Within PBEsol, Al2Ga2PSb3 (Amm2, orthorhombic) is found to have a heat of formation of -0.15 eV/atom.